Simulation summary

LiGaBr4 (Cmmm) by PBE+D3(BJ) => lowest optical-branch frequency at the BZ center (negative for an imaginary mode) -63.03 cm-1
cubic ReO3 by BLYP+U => lowest optical-branch frequency at the BZ center (negative for an imaginary mode) 326.1 cm-1
MgScAlO4 (R3m), under an applied pressure of 2 GPa by rigid-ion Morse (force field) => lowest optical-branch frequency at the BZ center (negative for an imaginary mode) 149.2 cm-1
Fe4Pt (I4/mmm) by PET-OMat-S (machine-learned potential) => lowest optical-branch frequency at the BZ center (negative for an imaginary mode) 107.4 cm-1
ZrV4N5 (Immm) by PET-OMAD-S (machine-learned potential) => lowest optical-branch frequency at the BZ center (negative for an imaginary mode) -178.6 cm-1
V2FeAu (P4/mmm) by PET-OMat-S (machine-learned potential) => lowest optical-branch frequency at the BZ center (negative for an imaginary mode) 122.4 cm-1
TiNbGe2 (Cmmm) by MACE-MPA-0 (machine-learned potential) => lowest optical-branch frequency at the BZ center (negative for an imaginary mode) -50.21 cm-1
Ba2ZrPbO6 (P4/mmm) by DFT (PBE) => lowest optical-branch frequency at the BZ center (negative for an imaginary mode) 69.71 cm-1
L1₀-ordered AuAg, +1% equibiaxial strain in (100) by EAM (force field) => lowest optical-branch frequency at the BZ center (negative for an imaginary mode) 93.54 cm-1
cubic perovskite RbPbI3 by AM05 => lowest optical-branch frequency at the BZ center (negative for an imaginary mode) -30.49 cm-1
ordered GaP0.25As0.25Sb0.5 (I-4), in the unit cell of In4PAsSb2 by MACE-MPA-0 (machine-learned potential) => lowest optical-branch frequency at the BZ center (negative for an imaginary mode) 73.49 cm-1
ordered Ga0.5Al0.5As0.5Sb0.5 (Pmm2), in the unit cell of GaAlPSb by MACE-MPA-0 (machine-learned potential) => lowest optical-branch frequency at the BZ center (negative for an imaginary mode) 63.46 cm-1